Within r²SCAN with HSE06 band edges, a silicon vacancy defect (Vac_Si) in Ag2BeSiSe4 (space group I-4, tetragonal) is found to have a zero-phonon line energy E_ZPL for capture of an electron by the defect with charge 0 of 1.30 eV and a lattice reorganization energy λ (e⁻ capture, initial q = 0) of 1.30 eV.

Within r²SCAN with HSE06 band edges, a substitutional molybdenum impurity at the manganese site (Mo_Mn) in AgMnO4 (space group P21/c, monoclinic) is found to have a no. of unpaired electrons for defect charge 0 of 1 and a no. of unpaired electrons for defect charge -1 of 0.00.

The (111) facet of BaPtGe (space group P213, cubic) (top layer a half layer of Ba, then Pt and, on the other side, top layer a half layer of Ba, then Ge) was studied in r²SCAN, where its average surface energy equals 0.99 J/m^2 and its azimuthally averaged mean surface stress (tensile > 0) equals 0.3 N/m.

The (211) facet of Nb6MnRh (space group Pm-3, cubic) (top layer 2 Nb, then Nb2MnRh) was studied in r²SCAN, where its work function equals 3.93 eV.

Within r²SCAN+rVV10 with HSE06 band edges, V on Bi's site in Bi2Se2S (space group R3m) (site 3a at 0 0 0.2) is found to have a (2+/+) charge transition level above the VBM of 0.45 eV, a (2+/+) charge transition level below the CBM of 0.66 eV, a (+/0) charge transition level above the VBM of 0.47 eV, a (+/0) charge transition level below the CBM of 0.64 eV, a (0/−) charge transition level above the VBM of 0.93 eV and a (0/−) charge transition level below the CBM of 0.18 eV.

Within HSE, the (10-2) surface of angelellite (Fe4O3(AsO4)2) (space group P-1) (ending in O over O, from the bulk band edges) is found to have a conduction band minimum below the vacuum level of 4.75 eV.

A neutral V vacancy in Rb2CuVS4 (space group Fddd) (V-rich) was studied in r²SCAN+rVV10, where its defect formation energy equals 5.85 eV.

S on F's site in α-KHF2 (space group I4/mcm) was studied in r²SCAN with HSE06 band edges (remark: further charges may be stable), where its (3+/2+) charge transition level above the VBM equals 2.98 eV, its (3+/2+) charge transition level below the CBM equals 6.41 eV, its (2+/+) charge transition level above the VBM equals 3.21 eV, its (2+/+) charge transition level below the CBM equals 6.18 eV, its (+/0) charge transition level above the VBM equals 3.90 eV and its (+/0) charge transition level below the CBM equals 5.49 eV.

The (100) facet of Mg2OSe (space group Pmmn, orthorhombic) (top layer Mg2OSe, then Mg2OSe) was studied in r²SCAN, where its surface energy per unit area equals 1.03 J/m^2.

Within r²SCAN with HSE06 band edges, arsenic in an interstitial position (As_i) in ZnInGaO4 (space group R3m, rhombohedral) is found to have a zero-phonon energy for hole capture at a centre of charge +1 of 2.16 eV, a reorganisation energy λ for hole capture by a centre of charge +1 of 0.87 eV, a mean phonon energy E_ph for capture of a hole by the +1 charge state of 53 meV, a lower bound on the HR factor for hole capture at charge +1 of 16.4, a classical nonradiative hole-trapping barrier (defect charge +1 before capture) of 0.48 eV and a PL band maximum ħω_max for radiative capture of a VBM hole in charge state +1 of 1.29 eV.

The (112) surface of Sr2Pt3AuGa4 (space group P-4m2) (ending in PtGa over Sr2PtAuGa2) was studied in r²SCAN, where its surface energy per unit area equals 0.89 J/m^2.

A substitutional silicon impurity at the phosphorus site (Si_P) in NaP (space group P212121, orthorhombic) (Wyckoff position 4a (0.15, 0.18, 0.12)) was studied in HSE, where its (+/0) charge transition level above the VBM equals 0.25 eV, its (+/0) charge transition level below the CBM equals 1.30 eV, its (0/−) charge transition level above the VBM equals 0.64 eV and its (0/−) charge transition level below the CBM equals 0.91 eV.

The (100) facet of Te2SeO7 (space group Pmn21, orthorhombic) (top layer O (out of TeO), then Te (out of TeO), O, SeO3, O, TeO, TeO and O) was studied in r²SCAN+rVV10, where its surface energy per unit area equals 0.70 J/m^2.

Within r²SCAN, the (001) facet of SrIrPdGaSn (space group P4/nmm, tetragonal) (top layer Sr, then Ir) is found to have a work function of 2.22 eV.

Within r²SCAN, the (021) facet of Nb5B6 (space group Cmmm, orthorhombic) (top layer Nb, then Nb, Nb and B and, on the other side, top layer Nb, then Nb and B) is found to have an average surface energy of 4.01 J/m^2 and an azimuthally averaged mean surface stress (tensile > 0) of 3.6 N/m.

The (110) facet of B2 NiAl (space group Pm-3m, cubic) (top layer NiAl, then NiAl) was studied in r²SCAN, where its change in distance of the outermost Ni atoms from the slab midplane on relaxation equals -0.11 Å and its change in distance of the outermost Al atoms from the slab midplane on relaxation equals 0.07 Å.

The (001) surface of BeSiAsP (space group Cc) (ending in half a plane of BeSi over AsP) was studied in r²SCAN, where its average surface energy equals 1.45 J/m^2, its unoccupied surface-state depth (E_c − E_ss) equals 0.74 eV and its azimuthally averaged mean surface stress (tensile > 0) equals 1.6 N/m.

A zinc-on-magnesium antisite defect (Zn_Mg) in Mg3ZnTe4 (space group P-43m, cubic) (under the most favorable growth conditions for the defect) was studied in r²SCAN+rVV10 with HSE06 band edges, where its defect formation energy with E_F halfway between the VBM and CBM equals 0.06 eV.

Within r²SCAN, the (101) facet of LaIr2Ge2 (space group P4/nmm, tetragonal) (top layer a half layer of La, then IrGe) is found to have a direction-averaged surface stress (tensile positive) of 1.7 N/m.

Within r²SCAN, the (110) facet of Co4Al3Si (space group P4/mmm, tetragonal) (top layer Co4Al3Si, then Co4Al3Si) is found to have a change in distance of the outermost Al atoms from the slab midplane on relaxation of 0.08 Å and a change in distance of the outermost Si atoms from the slab midplane on relaxation of 0.10 Å.

A statistically disordered mixed crystal of CaZn1.2Ni3.8 (space group P6/mmm, hexagonal) was studied in r²SCAN, where its ΔE_f equals -0.17 eV atom⁻¹.

A substitutional fluorine impurity at the oxygen site (F_O) in BaNdGaO4 (space group P212121, orthorhombic) (Wyckoff position 4a (0.24, 0.45, 0.3)) was studied in HSE (remark: further charges may be stable; 4f levels left out), where its (+/−) charge transition level above the VBM equals 4.31 eV and its (+/−) charge transition level below the CBM equals 1.17 eV.

Within HSE, Si on Ge's site next to a vacancy of Ge in rutile GeO2 (space group P42/mnm) (remark: Si_Ge–v_Ge(+2) can rearrange into a lower defect; Si_Ge–v_Ge can rearrange into a lower defect; shallow levels aren't counted) is found to have an upper limit of the stable charge-state range of 2 e.

Within r²SCAN, the (10-1) facet of NbMn2P12 (space group C2/c, monoclinic) (top layer P, then 3 P) is found to have a site-projected magnetic moment of the outermost Nb atoms of 0.08 μB.